Computed values

Zr2InCBi (R3m) by r²SCAN → atomic volume 20.8 Å³/atom
WS2, doped with 10^19.6 cm⁻³ Nb, grown at 600 °C with anion share 0.6 by r²SCAN → log₁₀ of the free-hole density n_h in cm⁻³ 19.17, acceptor ionization energy 0.110 eV, dopant chemical potential relative to saturation -0.354 eV
Si: silicon with 2 Pd and 1 H added, in charge state +1, structure 5cdf53 by PBEsol → energy relative to the initial configuration -0.42 eV
cubic Rh₂CdS₄ (Fd-3m) by r²SCAN+rVV10 → atomic volume 18.8 Å³/atom
hexagonal HgNiPrH₂ (P6₃/mmc) by r²SCAN (remark: 4f moments left out) → magnetization M 0.00 Bohr magnetons per atom
Sc2Co3Si5 (P4/mnc) by GGA-PBEsol → crystal density 5.16 g/cm³, total density of states (TDOS) at E_F 0.37 per eV per atom
LaCuSn (P63/mmc) by r²SCAN → ΔE_f -0.67 eV per atom
orthorhombic Ag₂Pt₂Sr₄Cs (Immm) by GGA-PBE → magnetization M 0.00 Bohr magnetons per atom
rhombohedral ScAlB₂O₆ (R-3) by G0W0@r²SCAN → lowest direct E_g^QP (G0W0 from r2SCAN) 8.28 eV, offset of the smallest direct gap above the band gap in G0W0 starting from r2SCAN 0.32 eV
Gd3Lu2Pt2Pb (I-42m) by r²SCAN → calculated band gap 0.00 eV
20 µm thick 2H-C with a doping concentration of 4×10¹⁵ cm⁻³ by PBE bands corrected to HSE06 with PBE electron-phonon scattering, in energy-diffusion and device equations → BV 3650 V
SrGa2O4 (P6322) by HSE → calculated direct gap E_g^dir 4.43 eV
Ca5Si2N6 (C2/m) by r²SCAN → magnetization M 0.00 Bohr magnetons per atom
L12 Rh₃Nb by r²SCAN+rVV10 → calculated band gap 0.00 eV
orthorhombic ZrAg₂K₂Te₄ (C222) by HSE → calculated band gap 1.82 eV
triclinic Sn₂TeO₇ (P-1) by r²SCAN+rVV10 → calculated band gap 1.45 eV